First-principles data

With rVV10, we obtain for monoclinic C6H11F6N2P [P2_1/c, No. 14] (remark: without LO-TO splitting) a highest phonon wavenumber at q = 0 (without LO–TO splitting) of 3233 cm⁻¹.
With HSE06+D3, we obtain for C3I3N3 [R-3c] a theoretical direct gap Eg,dir of 3.935 eV.
With r²SCAN, we obtain for orthorhombic ordered Cd0.5Zn0.5Se [Pmc2_1, No. 26] a cell volume per atom of 25.7 Å^3/atom.
Calculations on rhombohedral BaGe7P12 [R-3, No. 148] with TASK yield a harmonic average of the effective mass of holes over crystal directions of 0.501 m_e.